DFT results

Compound & Space group & Case & Theory & Remark & Result \\
\hline
pseudowollastonite-type SrSiO$_{3}$ & - & gap: HSE06, wavelength: 589, thickness: 500 & r²SCAN with independent particles and HSE06's gap & - & polarization-dependent absorption edge shift 0.24 eV; linear absorption coefficient at a wavelength of 589 nm 0.00 per μm; photovoltaic efficiency limit for an absorber thickness of 500 nm 0.0 %; ε$_{∞}$ (IPA) 2.58; V-number 70.2 \\
tungsten molybdenum selenide W$_{3}$MoSe$_{8}$ & P$\bar{6}$m2, no. 187 & - & DFT-HSE06 & - & calculated minimum direct band gap 1.64 eV \\
lanthanum scandium platinum germanide LaScPt$_{2}$Ge$_{2}$ & P$\bar{3}$m1, no. 164 & - & DFT-r2SCAN & - & total magnetic moment per atom 0.00 μ_B/atom \\
Pd5AlSe2 & I4/mmm & - & DFT-r2SCAN & - & phonon-limited resistivity at 300 K along the most conductive direction (r2SCAN) 49.77 micro-ohm cm; resistivity anisotropy ρ$_{max}$/ρ$_{min}$ (r2SCAN) 5.75; Ziman resistivity ρ$_{e}$-ph at T = 77 K (r²SCAN) 13.44 micro-ohm cm; temperature coefficient of resistivity (TCR) due to electron-phonon scattering at 300 K, calculated with r2SCAN 0.349 % per K; Drude mean free time of electrons at 300 K from the r2SCAN functional 9.2 fs; r2SCAN plasma frequency 2.79 eV \\
ThOTe & P4/nmm, no. 129 & - & HSE06+D3 & - & lattice contribution to the a-axis thermal conductivity at 300 K (HSE06 + BTE) 10.10 W/(m·K); lattice thermal conductivity along the b axis at 300 K from the Boltzmann transport equation with HSE06 10.10 W/(m·K); BTE-predicted c-direction phonon thermal conductivity κ$_{ph}$ at 300 K in HSE06 5.35 W/(m·K); fraction of the scattering of heat-carrying phonons arising from four-phonon (4ph) processes in an HSE06 Boltzmann transport calculation at 300 K 5.8 %; HSE06 BTE lattice thermal conductivity κ$_{L}$ in the best-conducting direction at 300 K 10.10 W/(m·K); phonon MFP at 50% of cumulative κ$_{L}$ at 300 K from the HSE06 Boltzmann transport equation 23.9 nm \\
Hg$_{2}$SeS(110) surface & P$\bar{4}$m2, no. 115 & - & DFT (LDA) & - & E$_{vac}$ − E$_{VBM}$ 5.50 eV \\
Li2MnF6 & P42/mnm & - & Boltzmann equation in r²SCAN+U & without scattering by spins & lattice thermal conductivity anisotropy κ$_{max}$/κ$_{min}$ at 300 K (r2SCAN+U, BTE) 1.28; r2SCAN+U BTE phonon thermal conductivity κ$_{ph}$ in the direction of poorest heat conduction at 300 K 2.91 W/(m·K); isotropically averaged lattice contribution to the thermal conductivity at 300 K (DFT+U, r2SCAN functional) 3.40 W/(m·K) \\
AgInGeSe$_{4}$ & I$\bar{4}$, no. 82 & - & DFT-r2SCAN & - & atomic volume 26.7 Å³ per atom \\